[r2SCAN] Mn5Co4Ru (P4/mmm): C_abs/V of a small sphere in water (400–700 nm) = 9.9 μm²/μm³, C_abs/V of a small sphere in water (700–1350 nm) = 6.3 μm²/μm³
[r2SCAN] HfCo2Zn (P4/mmm): C_abs/V of a small sphere in water (400–700 nm) = 12 μm²/μm³, C_abs/V of a small sphere in water (700–1350 nm) = 4.0 μm²/μm³
[r2SCAN+rVV10] La5AsSe4 (I4/mmm): C_abs/V of a small sphere in water (400–700 nm) = 20 μm²/μm³, C_abs/V of a small sphere in water (700–1350 nm) = 26 μm²/μm³
[r2SCAN] ZrRu6P4 (P-6m2): C_abs/V of a small sphere in water (400–700 nm) = 9.7 μm²/μm³, C_abs/V of a small sphere in water (700–1350 nm) = 3.5 μm²/μm³
[r2SCAN] Ti2Co3Ni (R-3m): C_abs/V of a small sphere in water (400–700 nm) = 11 μm²/μm³, C_abs/V of a small sphere in water (700–1350 nm) = 3.3 μm²/μm³
[r2SCAN] BaLaPt2 (P4/mmm): C_abs/V of a small sphere in water (400–700 nm) = 14 μm²/μm³, C_abs/V of a small sphere in water (700–1350 nm) = 8.1 μm²/μm³
[r2SCAN] Pd2As (Cmc21): C_abs/V of a small sphere in water (400–700 nm) = 18 μm²/μm³, C_abs/V of a small sphere in water (700–1350 nm) = 4.4 μm²/μm³
[r2SCAN] Au2RhIn (P4/mmm): C_abs/V of a small sphere in water (400–700 nm) = 14 μm²/μm³, C_abs/V of a small sphere in water (700–1350 nm) = 5.7 μm²/μm³